Simulation summary

| compound | space group | case | method | remark | result |
|---|---|---|---|---|---|
| Cl atom transfer from adsorbed SiCl2 to the Si-terminated Mo5Si3(110) surface, leaving SiCl* | - | - | optB88-vdW//rev-vdW-DF2 | not checked against measurements | reaction energy for separately adsorbed reactants and products -0.30 eV |
| AlI on Al/Co-terminated CoAl(110) with 5.5 preadsorbed P atoms/nm² | - | in-plane cell area 0.91 nm² | rev-vdW-DF2 | this method missed its lab check on clean surfaces; the program warned about an electronic state | E_ads (negative if bound) -2.95 eV; adsorption energy penalty vs. the clean surface (positive = weaker binding) 0.13 eV |
| acid-assisted hydrolytic rupture of the Si–Br bond in Si(SiH3)3–Br (a cluster mimicking halogen-etched silicon) by the H3O⁺ ion in aqueous media | - | 1 explicit waters beyond the reactants, c(etchant) = 1 mol/L, associative | ωB97M-V/SMD//B3LYP-D4 | this method missed its lab check; the change with temperature is unreliable; rough, as its top isn't a saddle; with so few waters the barrier may be far off | largest free energy barrier at 80 °C measured from the reactants or any preceding minimum 124.6 kJ mol⁻¹; log₁₀(k_TST/s⁻¹) per bond (80 °C, [etchant] = 1 M) -5.6; largest free energy barrier at 160 °C measured from the reactants or any preceding minimum 136.9 kJ mol⁻¹; log₁₀(k_TST/s⁻¹) per bond (160 °C, [etchant] = 1 M) -3.6 |
| hydrolysis of the Al–N bond in the AlN cluster model AlF2(H2O)-NHAl(OH)2(H2O) by H2O in aqueous solution | - | 3 extra explicit H2O, pure water, hydrolysis reaction | PBE0-D3(BJ)/SMD//B3LYP-D4 | this method missed its lab check; includes the metal's uptake of water; the metal may hold too few waters; forms with a further bridge, which can be much lower, were left out | reactant-complex free energy at 25 °C, referenced to the free reactants -13.7 kJ mol⁻¹; G(TS) − ΣG(isolated reactants) for Al–N bond cleavage at 25 °C 35.2 kJ mol⁻¹; ΔG of the product complex vs. separated reactants (25 °C) -44.5 kJ mol⁻¹ |
| silicon (Si) | - | pair made of substitutional Ge and a Fe interstitial defect, μ_tot(q = +1) = 3 μB, μ_tot(q = 0) = 2 μB | HSE06 | the pair isn't bound at some charges; such barriers missed their lab check, and real ones can be far lower | ΔE_b for electron capture, q = +1 (classical, from potential energy curves along the configuration coordinate) 0.20 eV; Marcus-theory energy barrier to electron capture, initial charge +1 0.17 eV; Marcus hole-capture barrier, q = 0 1.12 eV |
| Ge atom inserted into amorphous ZrO2 | - | defect charge +4, ensemble average over cells | r2SCAN | a learned potential made the glass | Bader charge of Ge in the initial state of the migration 2.48 e; total magnetisation at the starting point of the migration path 0.0 μB; d_NN(Ge) in the initial state of migration 1.76 Å; host strain energy at the start of the migration path 8.01 eV |
| amorphous In-Ga oxide (In:Ga = 3:1) | - | In atom (bonded to 5 O; to 4 O without the defect; 3.77 Å from the defect) at an O vacancy (charge +2; the missing O was bonded to 2 In and 2 Ga; nearest metals Ga at 2.3 Å, In at 2.3 Å, Ga at 2.4 Å, In at 2.6 Å and Ga at 3.4 Å) | r2SCAN | such values missed their lab check, which had only other elements; a learned potential made the glass; includes a lasting rearrangement of the glass | ¹¹⁵In quadrupolar coupling constant C_Q -169 MHz; quadrupolar asymmetry 0.29 |
| rock-salt CaO with 8 Sr for Ca in 16 formula units | - | one quasi-random cell, stress-free, space group P1, pseudocubic axes a ≤ b ≤ c, single domain at 0 K and fixed strain | r2SCAN+rVV10 with PBEsol's Born charges and ε∞ | this method missed its lab check | avg. static dielectric constant κ 18.8; ε_s along a 19.3; total (electronic + ionic) dielectric constant along b 18.5; static relative permittivity along the c axis 18.5 |
| zinc-blende CdTe | F-43m | vacancy of Te next to a vacancy of Te, in its lowest form at each charge | HSE06 | not checked against measurements | lowest principal value of the force dipole tensor at defect charge q = 0 (positive when it dilates the crystal) -11.0 eV; second-largest principal component of the elastic dipole tensor for charge state 0 (positive if the defect expands the lattice) -7.3 eV; maximum eigenvalue of the elastic dipole tensor P_ij for q = 0 (positive = expansive) -4.8 eV |
| Pt atom inserted into amorphous W64B20N16 | - | seeded in the largest open-volume sites and relaxed, site-averaged | r2SCAN | not checked against measurements; a learned potential made the glass | E_sol (ref. bulk Pt) 0.28 eV |
| antipolar o-Hf0.5Zr0.5O2 (Pbca) with 3.12% Sr cation substitution compensated by 1.56% vacancies on the O sublattice | - | film constrained in plane to the (001) net of the polar phase, biaxially strained by +2%, own lowest-energy orientation, alloy modeled by one Zr16Hf15SrO63 SQS | LDA | not checked against measurements | ΔE vs. polar Pca21 film -28.6 meV per formula unit |
| 2-atom iron nucleus on α-cristobalite SiO2(101) bearing 4.9 single (non-geminal) silanols per nm² | - | lowest-lying isomer found, unreacted with the support | r2SCAN+rVV10 | this method missed its lab check; rests on an intact structure that is metastable against reacting with the surface | island binding energy per atom with respect to well-separated adatoms (> 0 if bound) 0.62 eV; energy required to detach a single atom from the cluster onto the bare surface as an isolated adatom 1.24 eV; formation energy per atom relative to the bulk metal 3.45 eV; E_b/n relative to isolated gas-phase atoms (positive = bound) 1.43 eV |
| Si–N bond-breaking step in the wet etching of SiCN (modeled by the Si(CH3)(NH2)2-NHSiH3 cluster) by aqueous HF with HCl | - | 3 additional explicit water molecules, 1 M preassociated etchant, alternative associative pathway, not the lowest path found | ωB97M-V/C-PCM//B3LYP-D4 | this method missed its lab check; ωB97M-V's Si-N barriers are far below those from measured etch rates | largest free energy barrier at 25 °C measured from the reactants or any preceding minimum 56.2 kJ mol⁻¹ |
| SiI on Ni/Si-terminated NiSi(111) with 13.0 preadsorbed O atoms/nm² | - | in-plane cell area 1.16 nm² | rev-vdW-DF2 | the surface itself rearranges; the layer rearranges into a lower form than its reference; an adsorbed state may be short-lived; the layer has a lower arrangement that the search missed; may include a further rebuilding of the surface | shortest Si(adsorbate)–Si(surface) bond length 2.32 Å; d(Si_ads–Ni_surf), shortest 2.33 Å; intramolecular Si–I bond length of the adsorbed species 2.44 Å |
| clean InP(111)A-2×2 | - | neutral C atom on P's site, 1.80 nm² cell | r2SCAN+rVV10 | this method missed its lab check; a carrier lies partly on the slab's underside; its electronic state is in doubt | sixth-to-second-layer segregation energy for the fourfold site, negative if favorable 0.14 eV |
| amorphous In-Ga-Zn-O (In:Ga:Zn = 3:1:1) | - | In atom (with a share of the trapped electrons; neighbours O at 2.10, 2.12 and 2.21 Å; nearest metal Ga at 2.85 Å; 1.4 Å from the defect) at an O vacancy (charge 0; the missing O was bonded to 1 In and 2 Ga; nearest metals In at 1.4 Å, Ga at 1.8 Å, Ga at 2.3 Å, In at 3.5 Å and In at 3.5 Å) | HSE06 on r2SCAN geometries | such values missed their lab check, which had only other elements; a learned potential made the glass; it may ionize in a larger cell | ¹¹⁵In quadrupolar coupling constant C_Q -206 MHz; quadrupolar asymmetry 0.77 |
| bare Co(0001) | - | surface Co atom (bonded to 9 Co, and to Cl of the adsorbate; 0.1 Å above the adsorbate-free surface's top heavy atom; one of 6 alike) beside intact adsorbed TiCl4, coverage 1.19 per nm² | RPBE ΔSCF on r2SCAN+rVV10 geometries | its lab check passed, but had no case like this; its calibration, in a metal, may not carry over; about the mean of a spin-split line | Co 2p3/2 core-level binding energy relative to E_F (calibrated against one experimental peak) 778.06 eV |
| an O vacancy near the interface of orthorhombic HfO2(100) on amorphous Al2O3 | - | 0.8 Å into the orthorhombic HfO2 from interface 1, at a site bonded to 1 Al + 2 Hf | r2SCAN | one site in one model; shallow levels aren't counted; a charge that is stable in HSE06 wasn't tried in r2SCAN | most stable charge state for E_F at the valence band maximum of orthorhombic HfO2 2 e; stable charge state with the Fermi level at the CBM of orthorhombic HfO2 0.00 e |
| exchange reaction SiH2F2(g) + AlH3(g) → SiH3F(g) + AlH2F(g) | - | - | transition-state theory with Eckart tunneling on ωB97M-V//ωB97X-D3(BJ) | not checked against measurements; overstated, as the saddle lies below the reactants | decadic logarithm of the fraction of reactive collisions in the infinite-pressure limit at 100 °C -3.2; decadic logarithm of the fraction of reactive collisions in the infinite-pressure limit at 200 °C -3.4; decadic logarithm of the fraction of reactive collisions in the infinite-pressure limit at 300 °C -3.5; decadic logarithm of the fraction of reactive collisions in the infinite-pressure limit at 400 °C -3.5 |
| wz-ZnO with Y and compensating vacancies on 8.33% and 4.17% of the cation lattice sites, respectively | - | fully relaxed, one Zn42Y4O48 SQS, lowest unconstrained polarization switching pathway found for 48 f.u. | r2SCAN+rVV10 | - | transition-state cell volume normalised by the number of cation sites 24.28 Å3; (c/a)_TS 1.617; calculated band gap (at the transition state) 1.43 eV |
| reaction Hf(N(CH3)2)2Cp(NH)* → Hf(N(CH3)2)2(Cp)* + NH* on Hf/N-terminated HfN(100) | - | - | rev-vdW-DF2 | this method missed its lab check; the barrier may be far too high, as the path may not begin at the reactant's lowest pose; only an estimate, as no saddle converged | activation energy (E_a) relative to the adsorbed reactant state 1.76 eV |
| (SH + H)/Ge(100)-(2×1) (one pair per dimer, all SH on one side of the row) | - | Al atom (in C2H6Al; bonded to 2 C, and to 2 S of the surface) of the adsorbed product of the step S-H* + AlMe3 → S-AlMe2* + CH4, coverage 0.78 × 10¹⁴ cm⁻² | HSE06 ΔSCF on r2SCAN+rVV10 geometries | its lab check passed, but had no case like this; its calibration, in a metal, may not carry over; the product may have lower forms | binding energy E_b of the aluminum 2p3/2 level with respect to the vacuum level of the surface without adsorbates (calibrated to one measured line) 77.76 eV |
| cubic Y2O3 | Ia-3 | Ca on Y's site next to Si on Y's site, charge +1, C1 symmetry, local vibrational mode: the highest of 4, mainly a stretch of O-Si | RPBE at r2SCAN's lattice | its lab check passed, but had no case like this | harmonic vibrational wavenumber 774 1/cm |
| 4H-silicon carbide | - | pair made of antisite C on the Si sublattice and substitutional O on the C site, 4H polytype, charge +1, spin 1/2, on the hexagonal site of C and the quasi-cubic site of Si, about Cs symmetry, nucleus: Si with 4 C at 1.87 to 1.91 Å, 2.67 Å from the atom with the most spin, mean of 2 alike | PBEsol on HSE06 geometries | - | atomic spin population (Voronoi partitioning) 0.039 electrons |